compound; symmetry; method; remark; computed band gap [eV]
AgTmGe2S4; Cm; hybrid DFT (HSE06); 4f levels left out; 0.99
CsBiNb2O7; Pmc21; hybrid DFT (HSE06); -; 4.03
Bi2SeS2; P-3m1; r2SCAN+rVV10; -; 1.07
MgPtGe; F-43m; DFT-PBEsol; -; 0.00